Simulation summary

Calculations on HfZrPtSe3STe2 (#8) with rVV10 (remark: doubtful: the cell and its end members may not have kept one structure) yield a ΔE_mix vs. Cm Hf2PtSe3STe2 and Cm Zr2PtSe3STe2 of -2.241 meV/atom.